First-principles data

When an isolated neutral Ne–Cu atom pair (lowest state found, head-on (180° c.m. scattering), c.m. energies) is calculated with scalar-relativistic LDA (remark: not checked against measurements), the r_min at 1000 eV is 0.4119 Å and the r_min at 3000 eV is 0.2696 Å.
When an isolated neutral Cl–Cu atom pair (lowest state found, head-on (180° c.m. scattering), c.m. energies) is calculated with scalar-relativistic MP2 (remark: not checked against measurements), the r_min at 1 eV is 1.515 Å, the r_min at 3 eV is 1.458 Å, the r_min at 10 eV is 1.328 Å, the r_min at 30 eV is 1.140 Å, the r_min at 100 eV is 0.893 Å and the r_min at 300 eV is 0.691 Å.
When an isolated neutral He–Cu atom pair (lowest state found, head-on (180° c.m. scattering), c.m. energies) is calculated with scalar-relativistic MP2 (remark: not checked against measurements), the r_min at 1000 eV is 0.2232 Å and the r_min at 3000 eV is 0.1239 Å.
We ran scalar-relativistic ωB97M-V on an isolated neutral Cl–Cl atom pair (lowest state found, head-on (180° c.m. scattering), c.m. energies) (remark: not checked against measurements) and found that its r_min at 1000 eV is 0.4399 Å and its r_min at 3000 eV is 0.2783 Å.
When an isolated neutral Al–La atom pair (lowest state found, head-on (180° c.m. scattering), c.m. energies) is calculated with scalar-relativistic ωB97M-V (remark: not checked against measurements), the r_min at 1000 eV is 0.551 Å and the r_min at 3000 eV is 0.3715 Å.
When an isolated pair of neutral Lu and Os atoms (lowest electronic state found, head-on collision, by centre-of-mass energy) is calculated with scalar-relativistic r2SCAN (remark: not checked against measurements; lacks spin-orbit coupling, which matters here), the r_min at 1 eV is 1.757 Å, the r_min at 3 eV is 1.695 Å, the r_min at 10 eV is 1.566 Å, the r_min at 30 eV is 1.401 Å and the r_min at 100 eV is 1.182 Å.
When an isolated neutral In–Hf atom pair (lowest state found, head-on (180° c.m. scattering), c.m. energies) is calculated with scalar-relativistic r2SCAN (remark: not checked against measurements), the r_min at 300 eV is 0.970 Å, the r_min at 1000 eV is 0.731 Å and the r_min at 3000 eV is 0.538 Å.
When an isolated neutral Cl–Cs atom pair (lowest state found, head-on (180° c.m. scattering), c.m. energies) is calculated with scalar-relativistic ωB97M-V (remark: not checked against measurements), the r_min at 1 eV is 2.029 Å, the r_min at 3 eV is 1.942 Å, the r_min at 10 eV is 1.746 Å, the r_min at 30 eV is 1.475 Å, the r_min at 100 eV is 1.160 Å and the r_min at 300 eV is 0.861 Å.
When an isolated neutral S–In atom pair (lowest state found, head-on (180° c.m. scattering), c.m. energies) is calculated with scalar-relativistic LDA (remark: not checked against measurements), the r_min at 1000 eV is 0.565 Å and the r_min at 3000 eV is 0.3835 Å.
When an isolated pair of neutral Al and I atoms (lowest electronic state found, head-on collision, by centre-of-mass energy) is calculated with scalar-relativistic MP2 (remark: not checked against measurements), the r_min at 1 eV is 1.850 Å, the r_min at 3 eV is 1.775 Å, the r_min at 10 eV is 1.609 Å, the r_min at 30 eV is 1.369 Å, the r_min at 100 eV is 1.049 Å and the r_min at 300 eV is 0.795 Å.
We ran scalar-relativistic LDA on an isolated pair of neutral S and Mn atoms (lowest electronic state found, head-on collision, by centre-of-mass energy) (remark: not checked against measurements) and found that its r_min at 1000 eV is 0.4642 Å and its r_min at 3000 eV is 0.3078 Å.
We ran scalar-relativistic CCSD(T) on an isolated neutral Ne–Pd atom pair (lowest state found, head-on (180° c.m. scattering), c.m. energies) (remark: not checked against measurements) and found that its r_min at 1 eV is 1.922 Å, its r_min at 3 eV is 1.678 Å, its r_min at 10 eV is 1.424 Å, its r_min at 30 eV is 1.191 Å, its r_min at 100 eV is 0.930 Å and its r_min at 300 eV is 0.696 Å.